stannous oxide [Cmce] | rev-vdW-DF2 | CBM effective mass 0.30 m_0
magnesium indate [Cmce] | PBEsol | CBM effective mass 0.17 m_0
ZnIn2S2TeSe [P1] | rMS-RPBEl | CBM effective mass 0.17 m_0
C4H6I2N2Zn [Cmcm], under 2 GPa pressure | rVV10 (remark: doubtful) | CBM effective mass 1.90 m_0
C5H5BrClN [Pca21] | HLE16 (remark: doubtful) | CBM effective mass 7.53 m_0
La2PdZnO6 [R-3] | PBEsol | CBM effective mass 1.92 m_0
SbCl5 [P63/mmc], at 1.5 GPa | r2SCAN+D3(BJ) | CBM effective mass 0.35 m_0
α-B [R-3m], +2.4% biaxial strain in the (11-20) plane, other dimensions held | optB88-vdW | CBM effective mass 0.64 m_0; vs experiment: unstrained B (β-rhombohedral, R-3m): electron mass 4.5 m_e
BaAgAsS4 [I-4] | r2SCAN (remark: doubtful) | CBM effective mass 0.67 m_0
C8H6N2O2S4 [P-1], under 0.5 GPa pressure | HISS | CBM effective mass 1.01 m_0
Ba3Ti2O7 [Imm2], -1% biaxial strain in the (010) plane | LDA+U | CBM effective mass 0.74 m_0
ferroelectric orthorhombic zirconium oxide | r2SCAN (remark: doubtful) | CBM effective mass 2.04 m_0